Computed values

zinc-blende gallium arsenide, N$_{\mathrm{i}}$, charge 0, spin 1/2, about C2v symmetry, nucleus: As with 4 Ga at 2.43 to 2.46 Å, 3.67 Å from the atom with the most spin, mean of 4 alike | PBEsol on HSE06 geometries (remark: the isotropic part lacks core polarization; in a test radical the isotropic part was over 25% off the all-electron value) | ⁷⁵As isotropic hyperfine coupling constant a$_{iso}$: 38.0 MHz | ⁷⁵As dipolar hyperfine coupling A$_{dip}$ (A∥ = A$_{iso}$ + 2A_dip): 8.12 MHz